tetragonal SrTiO3 in I4/mcm, Nb on Ti's site, charge +1, atom: Sr with 12 O at 2.65 to 2.88 Å, 3.4 Å from the defect by HSE06 ΔSCF on r²SCAN geometries (remark: such values missed their lab check, which had only other elements) -> core-level Sr 3d binding-energy shift (relative to the perfect crystal) 0.06 eV